First-principles data

At the r2SCAN level, Mg3ZrPt4 in Pmma shows a formation energy from the elements of -1.0 eV per atom.